Cs3FCl2 (P-3m1) by GGA-PBEsol (remark: doubtful: two programs disagree under PBEsol; without LO-TO splitting) => highest optical phonon frequency at Γ 176 1/cm
Nb4Ni4SiGe3 (I4mm), -0.75% uniaxial strain along [110] by GGA-PBEsol (remark: without LO-TO splitting) => highest optical phonon frequency at Γ 402 1/cm
Ge₅S₂Se₂Te (R3m, No. 160) by GGA-PBEsol (remark: doubtful: it relaxed to a cell whose proportions differ from the given one's by over 8%; without LO-TO splitting) => highest optical phonon frequency at Γ 248 1/cm
CsSbI₆ (R-3m, No. 166) by r²SCAN (remark: without LO-TO splitting) => highest optical phonon frequency at Γ 139 1/cm